First-principles data

formula, space group, case, method, volume [Å³/atom]
monoclinic intermetallic Ta5Nb, P2/m, +1.2% uniaxial strain along [001], DFT-PBEsol, 17.7